DFT results

Hf6Al2N (space group Fm-3m), neutral H interstitial, 36-atom cell, from the pure elements
functional: r²SCAN
formation enthalpy: -0.47 eV